First-principles data

monoclinic CsLiSe (P21/m) by GGA-PBEsol (remark: doubtful: it relaxed to a cell whose proportions differ from the given one's by over 8%) → cell volume per atom 37 Å³ per atom
monoclinic CrPd2O6 (C2/m), 2D slab, 2-layer slab by HSE (remark: doubtful) → E_vac − EF 8.5 eV
tetragonal TiNbSi2As2 (P4mm) by SCAN → electronic density of states near the Fermi level (within about 0.4 eV) 0.293 states/eV per atom
tetragonal Rh4CoGa5 (P4/mmm) by PET-OMat-S (machine-learned potential) → bulk modulus 172 GPa
tetragonal BaPt2Ga2 (100) surface (P4/nmm), 8.9 Å thick by r²SCAN → electronic density of states near the Fermi level (within about 0.2 eV) 0.431 states/eV per atom
cubic Rb2AgNiF6 (Fm-3m) by GGA-PBEsol → electronic density of states near the Fermi level (within about 0.2 eV) 0.165 states/eV per atom, spin polarization around the Fermi energy 99.63 %, highest spin moment of any atom 0.998 μ_B
orthorhombic Nb13W3 (Amm2), V_Nb× (site 2 of 7), 32-atom supercell, Nb-rich conditions by optPBE-vdW (remark: doubtful: it includes the strain energy of another functional's geometry) → defect formation enthalpy ΔHf 2.8 eV
Li2IrCl6 (R-3), sheet, 1 layer by HSE (remark: doubtful: it includes the strain energy of another functional's geometry) → enthalpy of formation -1.2 eV/atom
hexagonal MgCuP (11-20) surface (P63mc), 3.9 Å thick by r²SCAN → VBM depth below vacuum 4.0 eV
tetragonal Ca4InSb (P4/mmm), V_Ca×, 24 atoms/cell by GGA-PBEsol → electronic density of states near the Fermi level (within about 0.4 eV) 0.541 states/eV per atom
triclinic HgTlF6 (P-1), 2D slab, 2-layer slab by SOGGA (remark: doubtful: the average over energy may be far from the value at the Fermi level itself, and can even change the other way) → electronic density of states near the Fermi level (within about 0.2 eV) 0.572 states/eV per atom
orthorhombic Sr2CuO3 (Immm), C_O (next to 2 Cu), doped with 6.67% carbon by r²SCAN → cell parameter a 3.565 Å, unit-cell parameter b 3.874 Å, unit-cell edge length c 12.73 Å, mean dopant-site bond length (CN = 2) 1.848 Å, relative change in volume per atom 1.264 %